First-principles data

We ran LAK ΔSCF on r2SCAN geometries on an O atom (neighbours Ga at 1.80 Å (which has 4 O), Zn at 1.86 Å (4 O), Zn at 1.94 Å (4 O); 2.52 Å from the defect) at an O vacancy (charge +2; the missing O was bonded to 1 In, 1 Ga and 1 Zn; nearest metals In at 1.7 Å, Zn at 2.1 Å, Zn at 3.0 Å, Ga at 3.1 Å and Ga at 3.4 Å) in amorphous form of InGaZnO<sub>4</sub> (remark: not checked against measurements; a learned potential made the glass; includes a lasting rearrangement of the glass; without the cell's charged background, about 0.2 eV higher per unit of positive charge) and found that its O 1s binding energy relative to the average for oxygen in the defect-free film is -0.03 eV.